Calculated properties

Within r2SCAN, KMnCl2F2 [C2/m, monoclinic] is found to have a maximum magnetic moment on an individual atom of 3.15 μB, a magnetisation μ0M of 0.00 T and an E(lowest non-FM order) − E(FM) of -5 meV per magnetic atom.
LiBPO4F [P21] was studied in r2SCAN, where its V/N equals 11.4 Å³ per atom.